Calculated properties

According to HISS, Cd2Zn3S4Se in Imm2 has a computed direct band gap of 2.746 eV and a hole conductivity effective mass (directional harmonic mean) of 0.479 mₑ.